{"formula": "extra Ag atom in porous organosilicate glass (SiCOH) with two methyl groups to three Si", "case": "defect charge +1, energetically preferred site of each cell, arithmetic mean over cells", "xc": "DFT-r2SCAN", "remark": "the glass is a bond-switching model", "Bader charge of Ag [e]": 0.73, "net spin moment [μB]": 0.0}
{"formula": "AuAl2", "sg": "Fm-3m", "case": "Ag on Au's site", "xc": "DFT-r2SCAN", "Bader charge of Ag [e]": -3.04, "magnetic moment of Ag [μB]": 0, "relaxation volume [Å³]": 0.9, "shortest Ag-Al distance [Å]": 2.61}
{"formula": "silver interstitial in amorphous Ni50Zr50", "case": "largest interstitial voids as initial sites, relaxed, arithmetic mean over sites", "xc": "DFT-r2SCAN", "remark": "a learned potential made the glass", "Bader charge of Ag (at the easiest hop's saddle) [e]": -0.92, "Bader volume of Ag (at the easiest hop's saddle) [Å³]": 21.1, "magnetic moment of Ag (at the easiest hop's saddle) [μB]": 0, "distance from Ag to its nearest atom (at the easiest hop's saddle) [Å]": 2.55}
{"formula": "silver interstitial in amorphous In2O3", "case": "charge q = +1, average of all cells", "xc": "DFT-r2SCAN", "remark": "a learned potential made the glass", "Bader charge of Ag (at the start of migration) [e]": 0.56, "net spin moment (at the start of migration) [μB]": 0.0, "distance from Ag to its nearest atom (at the start of migration) [Å]": 2.24, "strain energy of the glass (at the start of migration) [eV]": 0.76}